With r²SCAN molecular dynamics, we obtain for the recoil ejection of H2O from the surface of initially bare amorphous HfO2, then modified (added HCl: 7.5 per nm²) (kick along the outward normal to the group H2O as a whole, which has no covalent bonds to the surface and whose O lies 0.14 Å below the highest atom, 1.19 nm² cell at 0 K) (remark: not checked against measurements; may be off, as the trajectory didn't conserve energy well; a learned potential made the glass) an estimated final outward KE of escaped H2O following a recoil of 0.671 eV of 0.02 eV.

With r²SCAN, we obtain for the Re_Al defect in Ni2Al3 intermetallic (P-3m1) (lowest-energy inequivalent site) a QTAIM atomic charge q(Re) of -0.70 e, a local magnetic moment on Re of 0.4 Bohr magnetons, a defect relaxation volume of 1.3 Å3, a shortest Re-Ni interatomic distance of 2.41 angstrom and a shortest Re-Al interatomic distance of 2.72 angstrom.

With ωB97X-D3(BJ), we obtain for the gas-phase protolysis Pt(CH3)Cp(OH)2 + H2O → PtCp(OH)3 + CH4 a molar reaction entropy ΔrS at T = 298 K and p = 1 bar of -19.4 J/(mol K) and a ΔZPVE from reactants to products of 3.7 kJ/mol.

With PBEsol with a finer k-mesh on r²SCAN+rVV10 geometries, we obtain for a polar Pca2_1 ZrO2(001) slab between the (0001) faces of two ruthenium electrodes shorted together (8 cation planes thick, hcp Ru strained to fit the film, abrupt single-domain model, polarization counted from cubic fluorite, polarized from bottom to top, with one O moved from the film's outermost layer into the electrode at the top interface, one per 80 Å², neutral cell) (remark: the same calculation in r2SCAN+rVV10 missed its lab check; the electrode is strained by up to 5.5%; includes a slide or shear of the stack) an energy to transfer that O atom into the electrode of 3.98 eV.

Calculations on an O atom (bonded to 4 Zn; 3.55 Å from the defect) at an O vacancy (charge +2; the missing O was bonded to 1 Ga and 3 Zn; nearest metals Zn at 2.0 Å, Zn at 2.4 Å, Zn at 2.6 Å, Ga at 2.6 Å and Zn at 3.0 Å) in amorphous Ga-Zn-O with Ga:Zn = 1:5 with r²SCAN (remark: not checked against measurements; a learned potential made the glass; without the cell's charged background, about 0.2 eV higher per unit of positive charge; with the core hole its sign may differ) yield an O 1s binding energy shift without final-state effects, relative to the O average in the defect-free film of 0.31 eV and a ΔEB(O 1s, initial state) with respect to the same site in the defect-free cell of 0.11 eV.

Calculations on an O atom (bonded to 3 Hf at 2.02 to 2.08 Å; 2.7 Å from the defect's centre; 3.5 Å into the amorphous HfO2 from the interface) at an O vacancy (charge +2; 5.3 Å into the amorphous HfO2 from the interface) in a stack of HfO2 on Si(001) with PBEsol ΔSCF on HSE06 geometries (remark: atoms' shifts narrowly missed their lab check; one small model of the interface; includes a wider rearrangement of the stack; atoms move off their sites; the defect has rebonded away from its first site) yield a final-state contribution to the O 1s core-level shift relative to the same atom without the defect of 0.00 eV.

With r²SCAN, we obtain for the S_i defect in platinum dialuminide (Fm-3m) (most stable, S-for-Pt kick-out, S surrounded by 8 Al, host Pt relaxed off lattice sites, μ_S from H2S with loss of H2) (remark: not checked against measurements; the lowest interstitial has a host atom off its site, which may take a high barrier to reach; in the undisturbed crystal it would dissolve less, bind to vacancies much more strongly and perhaps move faster) a solution energy without ZPE correction of 0.04 eV and a heat of solution with zero-point correction of -0.07 eV.

With DD-RSH-CAM, we obtain for the Ba_Y defect in yttrium aluminum nitride (YAl3N4) (Cm) (alloy with an ordered atomic arrangement) a minimum Ba–N interatomic distance in charge state +1 of 2.31 angstrom, a Ba displacement from the ideal lattice site, charge state +1 of 0.30 angstrom, a minimum Ba–N interatomic distance in charge state 0 of 2.32 angstrom, a Ba displacement from the ideal lattice site, charge state 0 of 0.26 angstrom, a minimum Ba–N interatomic distance in charge state -1 of 2.35 angstrom and a Ba displacement from the ideal lattice site, charge state -1 of 0.11 angstrom.

With rev-vdW-DF2, we obtain for the reaction Mo(CH2CHCHCH2)3(g) + 2 (CH3)3CNH2(g) → Mo(s) + 2 CH3C(CH2)CH3(g) + 4 CH3CHCH2(g) + N2(g) (remark: this method missed its lab check, putting depositions too far uphill) a reaction energy (electronic) of 0.48 eV, a ΔG at 200 °C with each gas at 1 bar of -3.53 eV, a ΔG at 300 °C with each gas at 1 bar of -4.29 eV and a ΔG at 400 °C with each gas at 1 bar of -5.05 eV.

Calculations on an In atom (with a share of the trapped electrons; neighbours O at 2.10, 2.20, 2.27, 2.40 and 2.53 Å; nearest metal In at 3.00 Å; 1.9 Å from the defect) at an O vacancy (charge 0; the missing O was bonded to 3 In and 1 Ga; nearest metals In at 1.9 Å, In at 2.1 Å, In at 2.4 Å, Ga at 2.4 Å and Ga at 3.7 Å) in amorphous oxide with a metal composition of In:Ga:Zn = 3:2:1 with LAK on r²SCAN geometries (remark: such values missed their lab check, which had only other elements; a learned potential made the glass; it may ionize in a larger cell; the sign means little, as η is near 1) yield a QCC C_Q for In-115 of 332 MHz and a ηQ of 0.93.

Calculations on Zr on Y's site next to Zr on Y's site in cubic Y2O3 (Ia-3) (in its lowest form at each charge) with HSE06 (remark: the supercell may bias an open shell's anisotropy; not checked against measurements) yield a ΔE_form at ε_vol = -1.5% (hydrostatic), q = -1, EF at VBM of -80 meV, a ΔE_form at ε_vol = +1.5% (hydrostatic), q = -1, EF at VBM of 68 meV, an E_f(ε) − E_f(0) for charge state q = -1 with EF at the VBM, biaxial strain ε = -2% in the (001) plane, most favorable orientation of -149 meV, an E_f(ε) − E_f(0) for charge state q = -1 with EF at the VBM, biaxial strain ε = +2% in the (001) plane, most favorable orientation of 30 meV, a formation enthalpy change of the defect in charge state -1 with uniaxial loading along [110] to -1% strain, preferred orientation, Fermi energy at the valence-band edge of -58 meV and a formation enthalpy change of the defect in charge state -1 with uniaxial loading along [110] to +1% strain, preferred orientation, Fermi energy at the valence-band edge of -27 meV.

With r²SCAN, we obtain for an O atom (bonded to 3 In and 1 Zn; 3.06 Å from the defect) at an O vacancy holding one H (charge +1; as H on metal; the missing O was bonded to 2 In and 1 Zn; nearest metals In at 2.0 Å, Zn at 2.1 Å, In at 2.1 Å, Zn at 2.9 Å and Ga at 3.6 Å) in amorphous oxide with a metal composition of In:Ga:Zn = 2:1:2 (remark: not checked against measurements; a learned potential made the glass; without the cell's charged background, about 0.2 eV higher per unit of positive charge; with the core hole its sign may differ) an O 1s binding energy shift without final-state effects, relative to the O average in the defect-free film of 0.33 eV and a ΔEB(O 1s, initial state) with respect to the same site in the defect-free cell of 0.29 eV.

With DD-PBE0 on HSE06 geometries, we obtain for the Li_Zn-Mg_Zn complex in IGZO (P2/m) (Ga and Zn ordered in rows, charge 0, spin 1/2, about C1 symmetry, nucleus: Ga with 4 O at 1.84 to 1.88 Å, 2.65 Å from the atom with the most spin) a nuclear quadrupole coupling constant (NQCC) of gallium-69 of 11.4 MHz and a local spin population from Voronoi analysis of -0.004 electrons.

Calculations on the Cr_Ga defect in zinc-blende gallium(III) phosphide (charge 0, spin 3/2, about C3v symmetry, nucleus: Ga with 4 P at 2.36 to 2.38 Å, 3.83 Å from the atom with the most spin, mean of 6 alike) with r²SCAN on HSE06 geometries yield a local spin population from Voronoi analysis of 0.009 electrons.

Calculations on an Al atom (bonded to 3 Cl, and to O of the surface) of intact adsorbed AlCl3 on clean anatase TiO2(101) (surface coverage 0.86 nm⁻²) with r²SCAN ΔSCF on r²SCAN+rVV10 geometries (remark: not checked against measurements) yield an Al 2p3/2 BE shift from Al with 3 bonded Cl neighbors in AlCl3 vapor of -2.46 eV, an Al 2p3/2 CLS in the initial-state approximation, relative to Al bonded to 3 Cl in an isolated AlCl3 molecule of -1.04 eV and a final-state contribution to the Al 2p3/2 core-level shift relative to Al bonded to 3 Cl in gas-phase AlCl3 of -1.42 eV.

Calculations on a C atom (bonded to 2 H and 2 C) of intact adsorbed Si(nPr)Cl3 on hydroxylated monoclinic ZrO2(-111), with 4.5 bridging OH per nm² (coverage 0.75 per nm²) with r²SCAN on r²SCAN+rVV10 geometries (remark: partly dissociated, with a bond stretched by over 18%; at best metastable, as a reacted form is lower; a bond of the surface opens) yield a Bader atomic charge q(C) in the electronic ground state of 0.09 e, a q_Bader(C) with the core hole (hole charge included) of -1.07 e and an increase in the adsorbate's Bader electron population with the core hole (an overestimate of the charge transfer) of 0.13.

With harmonic transition-state theory on RPBE//rev-vdW-DF2, we obtain for the reaction TaBr5* → TaBr4* + Br* on Al-terminated Al3Ta(110) precovered with 7.2 Br per nm² (1.4 nm² surface supercell) (remark: the surface itself rearranges; the layer has a lower arrangement that the search missed; the layer rearranges into a higher form than its reference, and a lower one may exist; may include a further rebuilding of the surface; only an estimate, as no saddle converged; may be too fast, as any rise to the separated fragments isn't counted; the reactant is unbound in this method, so this means little) a log10(kf/s⁻¹) at 200 °C of -1.7, a log10(kf/s⁻¹) at 300 °C of 0.8 and a log10(kf/s⁻¹) at 400 °C of 2.6.

Calculations on the second TS of Si-N bond scission by the H2PO4⁻ ion in aqueous solution (Si(NHSiH3)F2-NHSiH3 cluster model of silicon nitride) (3 further explicit waters, etchant at 1 mol/L, associative path; at this point: 2 H transfers) with B3LYP-D4/C-PCM yield a d(Si–N) for the bond to the leaving group of 1.805 angstrom and an abs(ν_imag) of 919 cm^-1.

With r²SCAN, we obtain for interstitial antimony (Sb_i) diffusion in tantalum nitride (Ta4N5) (I4/m) (remark: not checked against measurements; a lower, disordered structure isn't counted) an energy of the true interstitial relative to the lowest-energy configuration, in which it occupies a host site of 0.79 eV.

With RPBE on r²SCAN geometries, we obtain for vacancy-mediated vanadium diffusion in ruthenium monosilicide (Pm-3m) (replacing silicon, with a silicon-site vacancy as its partner) (remark: not checked against measurements; a moment differs between the k-meshes; activation energies built on it missed their lab check) a 3D migration barrier of 3.56 eV.

Calculations on Hf0.5Zr0.5O2 in the tetragonal P42/nmc phase with 6.25% scandium and 3.12% tungsten substitution on the cation sublattice (zero pressure, one Zr15Hf14Sc2WO64 SQS) with r²SCAN+rVV10 yield a mean W bond length of 1.837 angstrom.

With r²SCAN, we obtain for vacancy-trapped fluorine in gold (Fm-3m) (vacancy creation plus F insertion from a F2 gas reservoir, F–Au coordination number 12) (remark: not checked against measurements; it has a very soft mode at the vacancy, so its vibrations are rough) a heat of solution with zero-point correction of -1.15 eV.

Calculations on F on O's site next to N on O's site in hexagonal La2O3 (P-3m1) (charge -1, spin 1/2, on the O site with 6 La at a mean 2.73 Å and the O site with 4 La at a mean 2.39 Å, about Cs symmetry, nucleus: La with 1 N at 2.33 Å, 5 O at 2.35 to 2.89 Å and 1 F at 2.82 Å, 3.73 Å from the atom with the most spin, mean of 2 alike) with r²SCAN on HSE06 geometries (remark: hardly checked against measurements for such a metal; this charge is never the stable one; the defect's images may have set the spin's place; the orbital term is left out, and may be large; the isotropic part lacks core polarization) yield an A_iso(¹³⁹La) of -11.4 MHz and an anisotropic ¹³⁹La hyperfine coupling constant b (A∥ = a + 2b) of 1.91 MHz.

With LAK on r²SCAN geometries, we obtain for a Ga atom (bonded to 4 O; to 5 O without the defect; 1.93 Å from the defect) at an O vacancy (charge +2; the missing O was bonded to 3 Ga; nearest metals Ga at 1.8 Å, Ga at 1.9 Å, Ga at 2.6 Å, Ga at 3.2 Å and Ga at 3.3 Å) in amorphous Ga-Zn-O with Ga:Zn = 5:1 (remark: such values missed their lab check; a learned potential made the glass; includes a lasting rearrangement of the glass) a quadrupole interaction constant C_Q of the ⁷¹Ga nucleus of 17.4 MHz.

Calculations on the reaction Cu* + NH3(g) → Cu(NH3)* at a top Cu atom (originally bonded to 3 Br) on CuBr(110) facet (surface unit cell of 1.78 nm²) with rev-vdW-DF2//r²SCAN+rVV10 (remark: not checked against measurements; the whole slab distorted, so it may not be the real surface) yield a reaction energy for uptake of the ligand of -0.82 eV.

Calculations on an O atom (bonded to 1 In and 2 Zn; 3.95 Å from the defect) at two interstitial H from a split H2 (charge 0; as one H on metal and a hydroxyl; the metals nearest to either H are Zn at 1.7 Å, Zn at 1.8 Å, Ga at 2.3 Å, Zn at 2.5 Å and In at 2.7 Å) in amorphous In-Ga-Zn oxide (In:Ga:Zn = 1:3:6) with LAK on r²SCAN geometries (remark: such values missed their lab check; a learned potential made the glass) yield an oxygen-17 quadrupolar coupling C_Q of 1.81 MHz.

With r²SCAN+rVV10 on r²SCAN geometries, we obtain for cleavage fracture on (10-11) planes in tantalum mononitride (P-6m2) (structure type: WC, bulk layer spacing at the cut: 1.59 Å, terminations of the two faces: Ta/N) (remark: not checked against measurements; r2SCAN probably overstates the clean faces' magnetism) a relaxed cleavage energy (sum over both faces, 1×1 cell) of 7.24 J m-2, an ideal work of separation W_sep to create two unrelaxed surfaces of 7.65 J m-2 and a maximum traction under rigid separation (estimated at the r2SCAN peak-traction opening) of 63.9 GPa.

Calculations on the cleavage of the Cd–Te bond by aqueous OH⁻ in the Cd(OH)(H2O)2-TeH cluster model of CdTe (hydrolysis in 1 M etchant with 3 extra explicit solvent waters) with r²SCAN-D4/SMD//B3LYP-D4 (remark: this method missed its lab check; a structure keeps a stray imaginary mode; includes the metal's uptake of water; the metal may hold too few waters) yield a G_rel of the reactant complex (RC) at 25 °C, with the infinitely separated reactants set to zero of -27.9 kJ/mol, a Gibbs free energy of activation for Cd–Te bond cleavage at 25 °C relative to the separated reactants of 32.4 kJ/mol and a free energy of the product complex with respect to the isolated reactants at 25 °C of 28.2 kJ/mol.

Calculations on tetragonal (P42/nmc) ZrO2 with La on 6.25% of the cation sites and Cl on 3.12% of the anion sites (stress-free, one quasi-random Zr30La2O62Cl2 cell) with LDA (remark: not checked against measurements; the tetragonal cell is distorted, and is tetragonal only on average) yield an ε∞ (mean) of 5.51.

With r²SCAN with half a core hole, we obtain for the O atom (of those within 4 Å) whose 1s level changes most at an O vacancy (charge +2) in amorphous In-Zn oxide (In:Zn = 1:3) (remark: such values missed their lab check; a learned potential made the glass; some sites include a lasting rearrangement of the glass) a standard deviation (1σ) of the O K-edge absorption centroid shift over 34 sites of 0.31 eV, a shift in the centre of gravity of the O K-edge absorption with respect to the same atom in the absence of the defect, mean across the 8 sites with 2 In and 2 Zn bonded neighbours of -0.10 eV, a shift in the centre of gravity of the O K-edge absorption with respect to the same atom in the absence of the defect, mean across the 14 sites with 1 In and 3 Zn bonded neighbours of -0.06 eV and a per-atom defect-induced shift of the O K-edge centroid, averaged over the 8 O sites coordinated by 4 Zn of -0.13 eV.

With HSE06, we obtain for an interstitial N2 molecule in a-InGaZnO of composition In:Ga:Zn = 3:1:2 (remark: a learned potential made the glass; not checked against measurements; a lower hop is often missed; one hop doesn't show how mobile it is) a standard deviation σ over sites neighbouring voids of the smallest energy barrier for N2 to reach another site in one jump in the 0 charge state of 0.86 eV.

Calculations on the Pd_Al defect in sapphire (aluminium oxide) (charge -1, spin 1, about C3 symmetry, nucleus: O with 4 Al at 1.82 to 2.01 Å, 4.22 Å from the atom with the most spin, mean of 3 alike) with HSE06 (remark: the sign means little, as η is near 1) yield a ¹⁷O NQCC of 2.18 MHz and a quadrupolar asymmetry parameter ηQ of 0.91.